Q: What does r2SCAN give for one C atom captured by the V monovacancy in V₂N in P3̄1m (C coordination: 6 V, host N off-site)?
A: The d_min(C-V) is 1.94 Å, the separation between C and the nearest non-vacant V site of the ideal lattice is 1.87 Å, the d(C–nearest vacant N site) is 2.1 Å and the d(C–nearest vacant V site) is 3.6 Å.